Simulation summary

compound; system; theory; remark; result
Cu in place of Si at the Σ3 (112)[1-10] symmetric tilt boundary of CaF2-structure CoSi2; solute on the Si site 1.4 Å away from the interface plane, boundary area of 1.04 nm² per solute atom; DFT-r2SCAN; not checked against measurements; solute segregation energy, referenced to a substitutional site in bulk CoSi2 (negative values favour segregation) -0.65 eV
CoSi2(111)/wurtzite AlN(000-1) coincidence interface with Si and N terminations respectively, Mn on a Si site; one solute atom per 1.10 nm², with AlN strained 0.7% and 0.7% to fit a 9:13 surface-cell match at 13.9° rotation; RPBE; "not checked against measurements; an idealized interface, with no sites tried inside the AlN"; solute segregation energy to the energetically preferred site from a substitutional site in bulk CoSi2 (negative if bound) -0.73 eV